Computed values

| compound | symmetry | system | theory | remark | result |
|---|---|---|---|---|---|
| amorphous In-Zn oxide (In:Zn = 2:1) | - | Zn atom (bonded to 4 O; 3.36 Å from the defect) at an O vacancy (charge +2; the missing O was bonded to 2 In and 1 Zn; nearest metals In at 2.1 Å, Zn at 2.4 Å, In at 3.0 Å, Zn at 3.0 Å and In at 3.2 Å) | r2SCAN meta-GGA | not checked against measurements; a learned potential made the glass; includes a lasting rearrangement of the glass; without the cell's charged background, about 0.2 eV higher per unit of positive charge; with the core hole its sign may differ | initial-state Zn 1s binding-energy shift (relative to its element's mean in the defect-free film) -0.15 eV; initial-state Zn 1s binding-energy shift (relative to the same atom without the defect) -0.13 eV |
| Ir | Fm3̄m | Cl randomly substituted for Ir, 2.9 per 100 lattice sites | DFT (PBEsol) | - | shortest distance from Cl to the nearest Cl 2.67 Å; shortest distance from Cl to the nearest Ir 2.24 Å; shortest distance from Ir to the nearest Ir 2.60 Å |
| the second transition state in the aqueous cleavage of the Si-O bond of SiF3-OSi(OH)3 (a cluster model of SiO2) by OH⁻ | - | 6 further explicit waters, etchant at 1 mol/L, associative path; at this point: 2 H transfers | ωB97M-V/SMD//B3LYP-D4 | - | Si-O Wiberg bond order (bond to the leaving group) 0.70; intrinsic atomic orbital charge on the central Si 2.02 e; intrinsic atomic orbital charge on the leaving O -1.03 e |
| fluorinated α-Al₂O₃(0001) with 15.3 bridging F per nm² | - | recoil ejection of F from the surface, kick 25° from the outward normal at a random open azimuth to the F atom, which has 2 F-Al bonds to the surface and is outermost, 1.37 nm² cell at 0 K, one trajectory after a recoil of 9.549 eV | r²SCAN molecular dynamics | - | rise of the F (at 67.68 fs) 3.53 Å |
| 3C-SiC | - | tungsten on the silicon site (WSi), 3C polytype, charge +1, spin 1/2, about D2d symmetry, nucleus: Si with 4 C at 1.88 to 1.89 Å, 4.36 Å from the atom with the most spin, mean of 4 alike | DD-PBE0 on HSE06 geometries | - | net spin on the atom (in its Voronoi cell) 0.001 electrons |
| free-standing Hf₀.₅Zr₀.₅O₂ slab (parent phase: polar orthorhombic Pca21, orientation: (101), cation layers: 8) | - | polar axis c, Hf and Zr in alternate planes, with 1 NH3 taken up on each face per 37 Å² cell | one-shot HSE06 on r²SCAN+rVV10 orbitals and geometries | not checked against measurements; includes the effect of the field from its faces' net charge; the bare film is only metastable; it may have no barrier to the lower form; only metastable | energy change from the bare film (per NH3 taken up, negative if favorable) -1.547 eV |
| amorphous In-Ga-Zn oxide (In:Ga:Zn = 3:2:1) | - | O atom (bonded to 1 Ga and 2 Zn; 3.19 Å from the defect) at interstitial H (charge -1; as a hydroxyl; nearest metals In at 2.4 Å, Zn at 2.4 Å, In at 2.5 Å, Ga at 2.6 Å and In at 3.1 Å) | HSE06 on r²SCAN geometries | such values missed their lab check; a learned potential made the glass; metals trap two of the electrons, and in HSE06 such forms are almost never as stable as charge +1; the sign means little, as η is near 1 | quadrupole coupling C_Q of ¹⁷O 4.30 MHz |
| rutile SnO₂ | - | technetium on the tin site (TcSn), charge +1, spin 1, about C2h symmetry, nucleus: Sn with 6 O at 2.05 to 2.13 Å, 3.74 Å from the atom with the most spin, mean of 2 alike | HSE06 hybrid DFT | - | net spin on the atom (in its Voronoi cell) 0.003 electrons; net s spin on the atom (in its PAW sphere) 0.002 electrons; net p spin on the atom (in its PAW sphere) 0.002 electrons; net d spin on the atom (in its PAW sphere) 0.001 electrons |
| monoclinic ZrO₂ | - | selenium on the oxygen site (SeO), on the O site with 3 Zr neighbours at a mean 2.09 Å, net spin 0 μB at charge +8 and 1 μB at charge +7 | DD-r²SCAN | it has rearranged away from the named sites; one charge is never the lowest (negative U); an unsure charge correction | mass-weighted displacement ΔQ between the charge states (+8/+7) 5.05 amu^½ Å; largest displacement of an atom between the charge states (+8/+7) 0.60 Å |
| the reaction Al(CH3)2Cl* → Al(CH3)2* + Cl* on Al-terminated γ-TiAl(110) precovered with 8.8 CH3 per nm² | - | 1.37 nm² cell | rev-vdW-DF2 | this method missed its lab check on clean surfaces' barriers; the layer has a lower arrangement that the search missed; the barrier may be too high, as the path starts above the reactants' lowest state; the saddle has no imaginary mode on a rigid slab; the surface itself rearranges; counts from the reactant's rearranged layer; the top may be too high, as its layer is in a higher form than the reactant's; the search may have missed a lower arrangement of the layer; may include a further rebuilding of the surface; the layer is metastable; it binds differently on the clean surface | energy of the transition state less that on the clean surface, both relative to the gas 2.03 eV |
| ScAl7N8 | Cm | Gd on Sc's site, an ordered alloy, with the pure elements as reservoirs | rev-vdW-DF2 with HSE06 band edges | the guest's 4f shell is frozen; not checked against measurements | formation energy with Fermi level in mid gap 2.07 eV; most stable charge with Fermi level in mid gap 0.00 e |
| Si₂H₆ on wurtzite ZnO(0001) hydroxylated with 5.6 bridging OH per square nanometre | - | coverage 0.92 per nm², intact | r²SCAN+rVV10 | the slab has an unscreened polarization field; at best metastable, as a reacted form is lower in r2SCAN+rVV10; a bond of the surface opens; some Bader basins are ill defined | net Bader charge on the adsorbate 0.20 e |
| amorphous Ga-Zn oxide (Ga:Zn = 1:1) | - | Zn atom (bonded to 4 O at 1.95 to 2.06 Å), defect-free, quenched sample 6 | r2SCAN meta-GGA | such values missed their lab check; a learned potential made the glass | quadrupole coupling C_Q of ⁶⁷Zn 7.4 MHz; field-gradient asymmetry η 0.03 |
| C substituting for Si at the coincidence interface of B20 CoSi(001) with N-terminated TiN(111) | - | one solute atom per 1.15 nm², matched at 6:15 surface cells, rotated by 0°, TiN strained by 1.5% and -2.4% | r2SCAN meta-GGA | not checked against measurements; an idealized interface, with no sites tried inside the TiN; r2SCAN probably overstates its magnetism; may not be fully relaxed; the host has moments that may be an artifact; the interface was relaxed in a higher electronic state | free-surface segregation energy from a substitutional site in bulk CoSi (negative if bound) (solute on the TiN fracture surface) -1.24 eV |
| ordered In₀.₂₅Al₀.₇₅P | P4̄3m | iron on the aluminum site (FeAl), an ordered alloy | r2SCAN meta-GGA | - | Bader charge of the Fe atom (defect charge +1) 0.88 e; Bader charge of the Fe atom (defect charge 0) 0.96 e; Bader charge of the Fe atom (defect charge -1) 0.82 e |
| Ia-3 phase of In₂O₃ with tantalum incorporated at 1.56% of its indium sites (4.8×10²⁰ dopants per cm³) | - | periodic array of neutral dopants, site beside 6 O, at the undoped r2SCAN lattice, site symmetry 2, no spin-orbit coupling | r2SCAN meta-GGA | not checked against measurements; another form is close in energy, and other methods may prefer it | shift on doping of the lowest level into which the valence band edge splits -0.200 eV; spectral weight of the lowest level into which the valence band edge splits 19 %; shift on doping of the second-lowest level into which the valence band edge splits -0.004 eV; spectral weight of the second-lowest level into which the valence band edge splits 76 % |